Formula & Space group & Theory & Remark & E$_{form}$ [eV/atom] & lab value \\
\hline
Ta$_{2}$Nb$_{2}$AsP$_{3}$ & No. 8 & DFT (PBEsol) & - & -1.0 & - \\
CdZnAl$_{3}$InO$_{8}$ & No. 8 & DFT (r2SCAN) & - & -2.4 & - \\
Cd$_{5}$S$_{2}$Se$_{3}$ & No. 166 & PET-OMAD-S (machine-learned potential) & - & -0.5 & - \\
LaScAs & No. 129 & DFT (r2SCAN) & - & -1.2 & - \\
ScPS & No. 129 & PBEsol+SOC & doubtful: it includes the strain energy of another functional's geometry & -1.5 & - \\
Ta$_{2}$MnFeRu$_{4}$ & No. 139 & DFT (LDA) & doubtful: it includes the strain energy of another functional's geometry & -0.1 & - \\
CoPt7 & I4/mmm & optB86b-vdW & doubtful: it includes the strain energy of another functional's geometry & 0.0 & - \\
Ti6SnSb2 & P-62m & DFT (r2SCAN) & - & -0.4 & - \\
BaFeTeO$_{6}$ & No. 149 & DFT (PBEsol) & doubtful & -1.7 & - \\
BeGaAlSe$_{4}$ & No. 82 & PET-OMAD-S (machine-learned potential) & - & -0.7 & - \\
BeCdPo$_{2}$ & No. 31 & DFT (r2SCAN) & - & -0.2 & - \\
Hg$_{4}$S$_{2}$SeTe & No. 8 & DFT (LDA) & doubtful: it includes the strain energy of another functional's geometry & -0.1 & - \\
VTi$_{2}$Se$_{4}$Te$_{2}$ & No. 12 & TPSS & doubtful: it includes the strain energy of another functional's geometry & -0.9 & - \\
MnCo$_{7}$ & No. 225 & hybrid DFT (HSE06) & - & -0.2 & - \\
Sc$_{3}$Sb & No. 223 & AM05 & - & -0.5 & - \\
PdZn$_{3}$ & No. 194 & DFT (r2SCAN) & - & -0.4 & - \\
NiSe & No. 225 & DFT (PBEsol) & - & -0.2 & NiSe (phase not stated): formation enthalpy = -74.893 kJ/mol \\
YCoAl$_{5}$ & No. 123 & OFR2 & - & -0.5 & - \\
Ni2MoWGe4Si4 & C222 & DFT (LDA) & doubtful: it includes the strain energy of another functional's geometry & 0.1 & - \\
La2Co4SbAs3 & Amm2 & SevenNet-0 (machine-learned potential) & - & -0.7 & - \\
Mg$_{2}$Rh$_{6}$C & No. 225 & DFT (r2SCAN) & - & -0.3 & - \\
Cs$_{2}$MgI$_{2}$Br$_{2}$ & No. 139 & vdW-DF-C09 & - & -2.0 & - \\
B$_{2}$Al$_{2}$NP$_{3}$ & No. 5 & DFT (LDA) & doubtful: it includes the strain energy of another functional's geometry & -0.5 & - \\
TiHfCN & No. 119 & hybrid DFT (HSE06) & - & -1.4 & - \\